DFT results

When O_i close to the Ge(001)–GeO2 boundary (1.2 Å into the Ge from interface 1, bonded to 2 Ge at charge 0, bonded to 2 Ge at charge -2) is calculated with r2SCAN (remark: one site in one model; shallow levels aren't counted), the stable defect charge state q from VBM to CBM of Ge is 0.00 e.